We ran r²SCAN+rVV10 on orthorhombic RbY7Te20 in Cmcm and found that its enthalpy of formation is -1.14 eV per atom.
When triclinic La4W5ReO24 in P1 is calculated with HSE06, the enthalpy of formation is -2.60 eV per atom.
We ran r2SCAN on tetragonal NiPtSi in P4/nmm and found that its enthalpy of formation is -0.66 eV per atom.
When monoclinic Pd2(SeO3)(TeO3) in Pm is calculated with r²SCAN+rVV10, the enthalpy of formation is -0.78 eV per atom.
Experimentally, Gd2O3 (Ia-3) has a formation enthalpy of -433.9 kcal/mol (298 K, combustion calorimetry). We ran HSE06 on orthorhombic Gd2O3 in Pbca and found that its enthalpy of formation is -3.44 eV per atom.
When tetragonal Y2Zr3C2N3 in I4/mmm is calculated with r2SCAN, the enthalpy of formation is -1.55 eV per atom.
Measurements on SrO (rock salt, Fm-3m) find a formation enthalpy of -141 kcal/mol, or -3.06 eV/atom. We ran r²SCAN+rVV10 on SrO in Pm-3m and found that its enthalpy of formation is -2.68 eV per atom.
We ran PBEsol on tetragonal Nb4O5 in I4/m and found that its enthalpy of formation is -2.04 eV per atom.
We ran HSE06 on GaGe2P in R3m and found that its enthalpy of formation is -0.21 eV per atom.
When trigonal InSbS in P3m1 is calculated with r²SCAN+rVV10, the enthalpy of formation is -0.42 eV per atom.
When AcN in Fm-3m is calculated with r²SCAN+rVV10, the enthalpy of formation is -1.35 eV per atom.
We ran r2SCAN on cubic Y4Pd3 in I-43d and found that its enthalpy of formation is -0.74 eV per atom.
We ran r2SCAN on tetragonal LaNi2P2 in I4/mmm and found that its enthalpy of formation is -1.06 eV per atom.
We ran r2SCAN on rhombohedral MgAl12 in R-3 and found that its enthalpy of formation is 0.01 eV per atom.
When MgTlAs in R-3m is calculated with rev-vdW-DF2, the enthalpy of formation is -0.36 eV per atom.
We ran LDA on SrCa2Cu2ZnSi3 in Cmcm and found that its enthalpy of formation is -0.44 eV per atom.